{"formula": "ordered Hf0.5Zr0.5O2", "sg": "P-4m2, No. 115", "case": "ε_biax = +1.6% in the (110) plane, all other strains zero", "xc": "PET-OMAD-S (machine-learned potential)", "energy relative to the unstrained cell [meV/atom]": 7.488, "mean in-plane stress, positive in tension [GPa]": 6.538}
{"formula": "LiGa3", "sg": "Pm-3m, No. 221", "xc": "LDA (VWN)", "calculated band gap [eV]": 0.00}
{"formula": "ordered W0.75Mo0.25O3", "sg": "I4mm, No. 107", "xc": "HSE06@PBE", "calculated band gap [eV]": 1.99}
{"formula": "Ba2ScNbO6", "sg": "Pmm2, No. 25", "xc": "r2SCAN", "volume [Å³ per atom]": 14.2}